First-principles data

A-La2O3, N_i center | r2SCAN meta-GGA (remark: the spin is unsure; a lower state may be missing) | N local moment for q = +1 (PAW sphere) 0.86 Bohr magnetons | N local moment for q = 0 (PAW sphere) 0.46 Bohr magnetons